{"compound": "Rb2CeY2S6", "space_group": "C2/m", "method": "r²SCAN+rVV10", "convex hull distance ΔE_hull [meV atom⁻¹]": 29, "cohesive energy [eV atom⁻¹]": 5.14, "volumetric mass density [g/cm3]": 3.48}
{"compound": "KSbO3-type La3Ir3O11", "method": "r²SCAN", "interband ε_2 at 0.5 eV": 20, "interband ε_2 at 0.75 eV": 10, "interband ε_2 at 1 eV": 7.9, "interband ε_2 at 1.25 eV": 4.5, "interband ε_2 at 1.5 eV": 3.5, "interband ε_2 at 2 eV": 0.76}